Calculations on monoclinic Cu$_3$AsSeS$_3$ (space group #8) with DFT (r2SCAN) yield an interband ε$_2$ at 3 eV of 9.6 and an interband ε$_2$ at 5 eV of 5.7.

With r2SCAN+rVV10, we obtain for triclinic CuC$_{10}$N$_2$H$_6$I$_4$Cl$_2$ (space group #2) a hole mass 15° off the bc-plane normal of 3.8 m_e, an effective mass of holes at an angle of 7° to [111] of 14 m_e and an effective mass of holes at an angle of 11° to [01$\bar{1}$] of 31 m_e.